First-principles data

- ZrVO4 (P2/c), start: r²SCAN: spin-polarised G₀W₀@r²SCAN (with PBEsol+U's spin-orbit coupling added) spin–orbit-corrected G₀W₀(r²SCAN) bandgap 1.86 eV, exchange splitting of the conduction band edge from G0W0 on top of r2SCAN including spin-orbit coupling 0.00 eV, r2SCAN+G0W0+SOC separation between the conduction band edge and the lowest unoccupied d state 0.00 eV
- CaLa2CoO6 (R-3), start: r²SCAN: spin-polarised G₀W₀@r²SCAN (with r²SCAN+U's spin-orbit coupling added) spin–orbit-corrected G₀W₀(r²SCAN) bandgap 1.53 eV, exchange splitting of the conduction band edge from G0W0 on top of r2SCAN including spin-orbit coupling 1.13 eV, r2SCAN+G0W0+SOC separation between the conduction band edge and the lowest unoccupied d state 0.00 eV
- CaCrTeO6 (P-31c), start: r²SCAN: spin-polarised G₀W₀@r²SCAN (with PBEsol+U's spin-orbit coupling added) spin–orbit-corrected G₀W₀(r²SCAN) bandgap 2.21 eV, exchange splitting of the conduction band edge from G0W0 on top of r2SCAN including spin-orbit coupling 0.00 eV, r2SCAN+G0W0+SOC separation between the conduction band edge and the lowest unoccupied d state 0.00 eV
- hematite (ferric oxide), start: r²SCAN: spin-polarised G₀W₀@r²SCAN (with PBEsol+U's spin-orbit coupling added) spin–orbit-corrected G₀W₀(r²SCAN) bandgap 2.29 eV, exchange splitting of the conduction band edge from G0W0 on top of r2SCAN including spin-orbit coupling 0.00 eV, r2SCAN+G0W0+SOC separation between the conduction band edge and the lowest unoccupied d state 0.00 eV